First-principles data

Crystal & Symmetry & Case & measured & Method & Remark & Result \\
\hline
Ba2InAlO5 (barium indium aluminum oxide) & Imma & - & - & DFT-r2SCAN & - & unit-cell edge length a 5.860 angstrom; cell length b 15.33 angstrom; cell parameter along the c axis 6.134 angstrom; volumetric mass density 5.983 g/cm3; mean nearest-neighbour distance 2.083 angstrom \\
ordered Mg0.75Cd0.25S & P-43m & - & - & DFT-r2SCAN & - & unit-cell edge length a 5.708 angstrom; volumetric mass density 2.800 g/cm3; mean nearest-neighbour distance 2.461 angstrom; min. Mg–1NN distance 2.449 angstrom; maximum first-shell bond length around magnesium 2.449 angstrom \\
In2AlPAs2 & P3m1 & - & - & DFT-r2SCAN & - & unit-cell edge length a 4.167 angstrom; cell parameter along the c axis 10.22 angstrom; volumetric mass density 4.723 g/cm3; mean nearest-neighbour distance 2.511 angstrom \\
Rb2NaAgTiSe4 & C222 & at 4 GPa & - & DFT-r2SCAN & - & unit-cell edge length a 6.392 angstrom; cell length b 13.00 angstrom; cell parameter along the c axis 5.894 angstrom; volumetric mass density 4.513 g/cm3; mean nearest-neighbour distance 2.685 angstrom; min. Se–1NN distance 2.401 angstrom \\
In3SbSe2 & I4/mmm & +1.6% uniaxial strain along [110] & - & DFT-PBEsol & - & unit-cell edge length a 4.207 angstrom; cell parameter along the c axis 17.42 angstrom; volumetric mass density 6.727 g/cm3; mean nearest-neighbour distance 2.829 angstrom; min. In–1NN distance 2.772 angstrom; maximum first-shell bond length around indium 3.005 angstrom \\
MgRhF6 (magnesium rhodium fluoride) & R-3 & - & - & DFT-r2SCAN & doubtful: two programs disagree under PBEsol & unit-cell edge length a 4.995 angstrom \\
Y2ZrC3 (yttrium zirconium carbide) & C2/m & - & - & DFT-r2SCAN & - & unit-cell edge length a 6.033 angstrom; cell length b 3.489 angstrom; cell parameter along the c axis 8.657 angstrom; volumetric mass density 5.560 g/cm3; mean nearest-neighbour distance 2.439 angstrom; average nearest-neighbor distance around C (CN = 6) 2.479 angstrom \\
In2NP & P3m1 & - & - & DFT-r2SCAN & - & unit-cell edge length a 3.852 angstrom; cell parameter along the c axis 12.64 angstrom; volumetric mass density 5.613 g/cm3; mean nearest-neighbour distance 2.293 angstrom \\
MgCd3SeTe3 & R3m & - & - & DFT-r2SCAN & - & unit-cell edge length a 4.535 angstrom; cell parameter along the c axis 44.49 angstrom; volumetric mass density 5.175 g/cm3; mean nearest-neighbour distance 2.759 angstrom \\
CaClI & C2/m & -1.5% uniaxial strain along [001] & - & HSE06+D3 & - & unit-cell edge length a 14.31 angstrom; cell length b 4.348 angstrom; cell parameter along the c axis 7.311 angstrom; volumetric mass density 3.151 g/cm3; mean nearest-neighbour distance 2.863 angstrom; min. Ca–1NN distance 2.734 angstrom \\
Hf-Co-In compound HfCo2In & Fm-3m & - & - & DFT-r2SCAN & - & unit-cell edge length a 6.212 angstrom; volumetric mass density 11.39 g/cm3; mean nearest-neighbour distance 2.690 angstrom \\
MnPd2O6 (manganese palladium oxide) & P-31m & - & - & r2SCAN+rVV10 & - & unit-cell edge length a 5.163 angstrom; volumetric mass density 6.129 g/cm3; mean nearest-neighbour distance 1.935 angstrom; average nearest-neighbor distance around Pd (CN = 6) 2.001 angstrom \\
Co5Si & P2/m & - & - & DFT-r2SCAN & - & unit-cell edge length a 3.565 angstrom; cell length b 3.572 angstrom; cell parameter along the c axis 5.418 angstrom; volumetric mass density 8.226 g/cm3; mean nearest-neighbour distance 2.456 angstrom; average nearest-neighbor distance around Si (CN = 12) 2.492 angstrom \\
delafossite ScCuO2 & R-3m & (11-20) plane strained biaxially by +1% & unstrained ScCuO2 (delafossite, R-3m): a = 3.22, c = 17.099 Å & DFT-HSE06 & - & unit-cell edge length a 3.241 angstrom; cell parameter along the c axis 17.23 angstrom; volumetric mass density 4.505 g/cm3; mean nearest-neighbour distance 1.916 angstrom; min. O–1NN distance 1.847 angstrom; maximum first-shell bond length around oxygen 1.847 angstrom \\
InGa2AlO6 (indium gallium aluminum oxide) & R-3 & P = 2.5 GPa & - & DFT-r2SCAN & - & unit-cell edge length a 5.145 angstrom; cell parameter along the c axis 13.55 angstrom; volumetric mass density 6.050 g/cm3; mean nearest-neighbour distance 1.920 angstrom; min. O–1NN distance 1.891 angstrom; maximum first-shell bond length around oxygen 2.175 angstrom \\
HfSn2GeO8 & Immm & - & - & DFT-r2SCAN & - & unit-cell edge length a 6.263 angstrom; cell length b 6.627 angstrom; cell parameter along the c axis 6.676 angstrom; volumetric mass density 7.389 g/cm3; mean nearest-neighbour distance 1.970 angstrom \\
baddeleyite-type TiO2 & P21/c & - & density 4.72 g/cm³ (akaogiite) & DFT-PBEsol & - & unit-cell edge length a 4.780 angstrom; cell length b 4.861 angstrom; cell parameter along the c axis 5.002 angstrom; volumetric mass density 4.635 g/cm3; mean nearest-neighbour distance 1.909 angstrom; β (conventional cell) 100.1 deg \\
Ta-Ni compound TaNi & P4/nmm & - & - & DFT-r2SCAN & - & unit-cell edge length a 3.140 angstrom; cell parameter along the c axis 5.782 angstrom; volumetric mass density 13.96 g/cm3; mean nearest-neighbour distance 2.570 angstrom; min. Ni–1NN distance 2.570 angstrom; maximum first-shell bond length around nickel 2.634 angstrom \\
Zr3TiBi2P2 (zirconium titanium bismuth phosphide) & P3m1 & - & - & DFT-r2SCAN & - & unit-cell edge length a 3.822 angstrom; cell parameter along the c axis 13.40 angstrom; volumetric mass density 7.851 g/cm3; mean nearest-neighbour distance 2.663 angstrom \\
ordered In0.8Ga0.2As & Imm2 & [100] axis strained uniaxially by -2% & - & DFT-r2SCAN & - & unit-cell edge length a 4.170 angstrom; cell length b 21.30 angstrom; cell parameter along the c axis 6.079 angstrom; volumetric mass density 5.556 g/cm3; mean nearest-neighbour distance 2.560 angstrom; min. As–1NN distance 2.462 angstrom \\
Ti2V2GeSi & P4mm & - & - & DFT-r2SCAN & - & unit-cell edge length a 3.548 angstrom; cell parameter along the c axis 6.987 angstrom; volumetric mass density 5.633 g/cm3; mean nearest-neighbour distance 2.554 angstrom \\
V-Cr compound V2Cr3 & I4/mmm & - & - & DFT-r2SCAN & - & unit-cell edge length a 2.878 angstrom; cell parameter along the c axis 14.46 angstrom; volumetric mass density 7.151 g/cm3; mean nearest-neighbour distance 2.471 angstrom; min. Cr–1NN distance 2.440 angstrom; maximum first-shell bond length around chromium 2.530 angstrom \\
Nb-Ag compound Nb8Ag & I4/mmm & (001) plane strained biaxially by -1% & - & DFT-r2SCAN & - & unit-cell edge length a 9.673 angstrom; cell parameter along the c axis 3.429 angstrom; volumetric mass density 8.811 g/cm3; mean nearest-neighbour distance 2.826 angstrom; min. Ag–1NN distance 2.881 angstrom; maximum first-shell bond length around silver 3.429 angstrom \\
ZnSe (zinc selenide) & R3m & - & ZnSe (zincblende, F-43m): density 5.27 g/cm³ & DFT-HSE06 & - & unit-cell edge length a 4.029 angstrom; cell parameter along the c axis 39.56 angstrom; volumetric mass density 5.173 g/cm3; mean nearest-neighbour distance 2.468 angstrom; min. Se–1NN distance 2.467 angstrom; maximum first-shell bond length around selenium 2.474 angstrom \\
Cd3STe2 & Cm & - & - & DFT-PBEsol & - & unit-cell edge length a 7.665 angstrom; cell length b 4.438 angstrom; cell parameter along the c axis 10.88 angstrom; volumetric mass density 5.606 g/cm3; mean nearest-neighbour distance 2.663 angstrom; average nearest-neighbor distance around Te (CN = 4) 2.777 angstrom \\
MgPb2SnTe4 (magnesium lead tin telluride) & C2/m & P = 3 GPa & - & DFT-HSE06 & - & unit-cell edge length a 14.65 angstrom; cell length b 4.388 angstrom; cell parameter along the c axis 7.576 angstrom; volumetric mass density 7.387 g/cm3; mean nearest-neighbour distance 3.029 angstrom; average Te-site bond length (6 nearest neighbors) 3.111 angstrom \\
PdNiGe (palladium nickel germanide) & P4/nmm & - & a = 3.595, c = 6.272 Å (PbFCl type, X-ray diffraction), density 9.74 g/cm³ (PbFCl type, X-ray density, X-ray diffraction) & DFT-r2SCAN & - & unit-cell edge length a 3.609 angstrom; cell parameter along the c axis 6.217 angstrom; volumetric mass density 9.752 g/cm3; mean nearest-neighbour distance 2.392 angstrom \\
V & Im-3m & [111] axis strained uniaxially by +1.5% & unstrained V (Im-3m): density 6.1 g/cm³ (293 K); unstrained V (bcc, Im-3m): a = 3.03 Å & DFT-r2SCAN & - & unit-cell edge length a 2.984 angstrom; volumetric mass density 6.371 g/cm3; mean nearest-neighbour distance 2.572 angstrom; min. V–1NN distance 2.572 angstrom; maximum first-shell bond length around vanadium 2.621 angstrom; average lateral strain -0.647 % \\
CdHgZn2Te4 (cadmium mercury zinc telluride) & I-4 & - & - & DFT-r2SCAN & - & unit-cell edge length a 6.353 angstrom; cell parameter along the c axis 12.58 angstrom; volumetric mass density 6.241 g/cm3; mean nearest-neighbour distance 2.699 angstrom \\
CuAlSTe & Cc & (001) plane strained biaxially by +1% & - & DFT-r2SCAN & - & unit-cell edge length a 8.081 angstrom; cell length b 8.081 angstrom; cell parameter along the c axis 6.799 angstrom; volumetric mass density 4.586 g/cm3; mean nearest-neighbour distance 2.377 angstrom; min. Te–1NN distance 2.597 angstrom \\
Co-Ni-Pt-Ga compound Co4NiPtGa6 & I4/mmm & P = 5 GPa & - & DFT-r2SCAN & - & unit-cell edge length a 3.858 angstrom; cell parameter along the c axis 19.16 angstrom; volumetric mass density 10.57 g/cm3; mean nearest-neighbour distance 2.472 angstrom; min. Ga–1NN distance 2.443 angstrom; maximum first-shell bond length around gallium 3.022 angstrom \\
Cu3Co4Ge2 & P-3m1 & - & - & DFT-r2SCAN & - & unit-cell edge length a 3.998 angstrom; cell parameter along the c axis 7.452 angstrom; volumetric mass density 9.200 g/cm3; mean nearest-neighbour distance 2.421 angstrom \\